DFT results

[PBEsol ΔSCF on HSE06 geometries] Al2O3 film on the Al0.25Ga0.75N(0001) substrate, N atom (bonded to 1 H at 1.02 Å and 3 Al at 1.92 to 1.93 Å; 1.1 Å into the Al0.25Ga0.75N from the interface at the N face (000-1) of Al0.25Ga0.75N) in a stack (remark: atoms' shifts narrowly missed their lab check; one small model of the interface; the glass has partly ordered): core-level N 1s binding-energy shift (relative to the mean line inside the Al0.25Ga0.75N) = 0.63 eV, initial-state part of the N 1s shift (relative to the mean line inside the Al0.25Ga0.75N) = -0.24 eV, final-state (screening) part of the N 1s shift (relative to the mean line inside the Al0.25Ga0.75N) = 0.87 eV
[PBEsol ΔSCF on r2SCAN+rVV10 geometries] clean NiSi(010) (Pnma setting, b the shortest axis), N atom (bonded to 2 C and Si, and to Si of the surface) of intact adsorbed SiH(NMe2)3, adsorbate coverage of 0.89 per nm² (remark: not checked against measurements; the thin slab distorts; the surface is metastable, as it has a lower form; at best metastable, as a reacted form is lower): core-level N 1s binding-energy shift (relative to N bonded to 2 C and Si in gaseous SiH(NMe2)3, after adding the adsorbate-free surface's work function) = 0.72 eV
[RPBE ΔSCF on r2SCAN+rVV10 geometries] bare Mo(110), N atom (in C2H6N; bonded to 2 C, and to 2 Mo of the surface) of the adsorbed product of the step Ti(NMe2)4 → Ti(NMe2)3* + NMe2*, coverage 0.89 per nm² (remark: not checked against measurements; the product may have lower forms): core-level N 1s binding-energy shift (relative to N bonded to 2 C and Ti in gaseous Ti(NMe2)4, after adding the adsorbate-free surface's work function) = 0.21 eV
[PBEsol ΔSCF on r2SCAN+rVV10 geometries] α-cristobalite SiO2(101) with 4.9 single silanols per nm², N atom (in a molecule with no bond to the surface; bonded to 2 C and Si) of intact adsorbed SiMe2(NMe2)2, coverage 0.61 per nm² (remark: not checked against measurements): core-level N 1s binding-energy shift (relative to N bonded to 2 C and Si in gaseous SiMe2(NMe2)2) = 0.23 eV
[HSE06 ΔSCF on r2SCAN geometries] wurtzite GaN (P6_3mc, hexagonal), F_i, charge -1, atom: N with 4 Ga at 1.91 to 2.00 Å and 1 F at 2.43 Å, 2.4 Å from the defect (remark: such values missed their lab check): core-level N 1s binding-energy shift (relative to the perfect crystal) = -0.79 eV
[r2SCAN ΔSCF on r2SCAN+rVV10 geometries] am-InGaZnO4 with a surface OH concentration of 6.9 per nm², N atom (bonded to 2 C and Ta; accepting an H bond from O; one of 2 alike) of intact adsorbed Ta(NMe2)5, adsorbate coverage of 0.86 per nm² (remark: not checked against measurements; one small patch, and a learned potential made the glass; the surface is metastable, as it has a lower form; at best metastable, as a reacted form is lower): core-level N 1s binding-energy shift (relative to N bonded to 2 C and Ta in gaseous Ta(NMe2)5, 1.45, 1.45 and 2.04 Å from its heavy neighbours) = 0.04 eV, initial-state part of the N 1s shift (relative to N bonded to 2 C and Ta in gaseous Ta(NMe2)5, 1.45, 1.45 and 2.04 Å from its heavy neighbours) = 0.98 eV, final-state (screening) part of the N 1s shift (relative to N bonded to 2 C and Ta in gaseous Ta(NMe2)5, 1.45, 1.45 and 2.04 Å from its heavy neighbours) = -0.94 eV
[HSE06 ΔSCF on r2SCAN+rVV10 geometries] hydroxylated monoclinic HfO2(-111), with 2.3 terminal OH and 2.3 bridging OH per nm², N atom (bonded to 2 H and N; accepting an H bond from O, donating an H bond to O) of intact adsorbed N2H4, coverage 0.76 per nm² (remark: not checked against measurements): core-level N 1s binding-energy shift (relative to N bonded to 2 H and N in gaseous N2H4) = -0.32 eV
[PBEsol ΔSCF on r2SCAN+rVV10 geometries] β-Si3N4 (0001) with surface densities of 6.0 nm⁻² for NH2 and 6.0 nm⁻² for NH, N atom (in ClH7HfN3Si; bonded to H, Si and Hf) of the adsorbed product of the step Hf-N-H* + SiH2Cl2 → Hf-N-SiH2Cl* + HCl (earlier: HfCl4 binds at N-H and loses Cl as HCl, then NH3 replaces the grafted group's Cl with NH2, releasing HCl (three times)), adsorbate coverage of 0.67 per nm² (remark: not checked against measurements; the product may have lower forms): core-level N 1s binding-energy shift (relative to N bonded to 3 H in gaseous NH3) = -5.44 eV
[RPBE ΔSCF on r2SCAN+rVV10 geometries] clean W(110), N atom (bonded to 2 C and Hf, and to W of the surface; one of 3 alike) of intact adsorbed HfCp(NMe2)3, adsorbate coverage of 0.88 per nm² (remark: not checked against measurements): core-level N 1s binding-energy shift (relative to N bonded to 2 C and Hf in gaseous HfCp(NMe2)3, after adding the adsorbate-free surface's work function) = 0.94 eV
[HSE06 ΔSCF on r2SCAN geometries] diamond cubic Si (Fd-3m, cubic), (O_i–N_Si) defect complex, charge +1, atom: N with 4 Si at 1.93 to 2.08 Å, part of the defect (remark: such values missed their lab check; one k-point can split like atoms by about 0.3 eV): core-level N 1s binding-energy shift (relative to N on Si's site at charge -1) = 2.17 eV
[r2SCAN ΔSCF on r2SCAN+rVV10 geometries] bare α-Al2O3(0001), N atom (in C2H6N; bonded to 2 C, and to Al of the surface) of reacted Ta(NMe2)5 (split into C8H24N4Ta (on Al and O) and C2H6N (on Al)), coverage 0.73 per nm² (remark: not checked against measurements; other products may be lower): core-level N 1s binding-energy shift (relative to N bonded to 2 C and Ta in gaseous Ta(NMe2)5, the mean over its unlike such atoms) = -0.85 eV, initial-state part of the N 1s shift (relative to N bonded to 2 C and Ta in gaseous Ta(NMe2)5, the mean over its unlike such atoms) = -0.68 eV, final-state (screening) part of the N 1s shift (relative to N bonded to 2 C and Ta in gaseous Ta(NMe2)5, the mean over its unlike such atoms) = -0.17 eV
[r2SCAN ΔSCF on r2SCAN+rVV10 geometries] clean Ir(111), N atom (bonded to H and 2 C, and to Ir of the surface) of intact adsorbed pyrrole, adsorbate coverage of 0.98 per nm² (remark: not checked against measurements): core-level N 1s binding-energy shift (relative to N bonded to H and 2 C in gaseous pyrrole, after adding the adsorbate-free surface's work function) = -0.35 eV, initial-state part of the N 1s shift (relative to N bonded to H and 2 C in gaseous pyrrole, after adding the adsorbate-free surface's work function) = 2.76 eV, final-state (screening) part of the N 1s shift (relative to N bonded to H and 2 C in gaseous pyrrole, after adding the adsorbate-free surface's work function) = -3.11 eV
[r2SCAN ΔSCF on r2SCAN+rVV10 geometries] (111) facet of In2O3 in the bixbyite structure, hydroxylated to 3.4 bridging OH per nm², N atom (in C9H24HfN3; bonded to 2 C and Hf) of the adsorbed product of the step O-H* + Hf(NEtMe)4 → O-Hf(NEtMe)3* + HNEtMe, adsorbate coverage of 0.56 per nm² (remark: not checked against measurements; the product may have lower forms): core-level N 1s binding-energy shift (relative to N bonded to 2 C and Hf in gaseous Hf(NEtMe)4) = -1.46 eV, initial-state part of the N 1s shift (relative to N bonded to 2 C and Hf in gaseous Hf(NEtMe)4) = -0.70 eV, final-state (screening) part of the N 1s shift (relative to N bonded to 2 C and Hf in gaseous Hf(NEtMe)4) = -0.76 eV
[r2SCAN ΔSCF] 4H-SiC (P6_3mc, hexagonal), (N_C–B_Si) defect complex, 4H polytype, charge 0, on the Si site with 4 C at 1.89 to 1.90 Å and the C site with 4 Si at 1.88 to 1.90 Å, atom: N with 3 Si at 1.80 Å, part of the defect (remark: such values missed their lab check): core-level N 1s binding-energy shift (relative to N on C's site at charge +1) = -1.67 eV, initial-state part of the N 1s shift (relative to N on C's site at charge +1) = -1.73 eV, final-state (screening) part of the N 1s shift (relative to N on C's site at charge +1) = 0.06 eV
[PBEsol ΔSCF on HSE06 geometries] SiO2/Si3N4 interface, N atom (bonded to 3 Si at 1.71 to 1.78 Å; 3.4 Å from the defect's centre; 3.7 Å into the amorphous Si3N4 from the interface) at an N vacancy (charge -3; 5.8 Å into the amorphous Si3N4 from the interface) in a stack (remark: atoms' shifts narrowly missed their lab check; one small model of the interface; atoms move off their sites; not converged with the cell's size): core-level N 1s binding-energy shift (relative to the same atom without the defect) = -1.54 eV, initial-state part of the N 1s shift (relative to the same atom without the defect) = -1.54 eV
[r2SCAN ΔSCF on r2SCAN+rVV10 geometries] adsorbate-free (111) surface of CoSi2 with Si/Co/Si as its top three atomic layers, N atom (bonded to O and Co, and to Si and Co of the surface) of intact adsorbed Co(CO)3(NO), adsorbate coverage of 0.91 per nm² (remark: not checked against measurements; at best metastable, as a reacted form is lower): core-level N 1s binding-energy shift (relative to N bonded to O and Co in gaseous Co(CO)3(NO), after adding the adsorbate-free surface's work function) = -4.66 eV, initial-state part of the N 1s shift (relative to N bonded to O and Co in gaseous Co(CO)3(NO), after adding the adsorbate-free surface's work function) = -1.65 eV, final-state (screening) part of the N 1s shift (relative to N bonded to O and Co in gaseous Co(CO)3(NO), after adding the adsorbate-free surface's work function) = -3.01 eV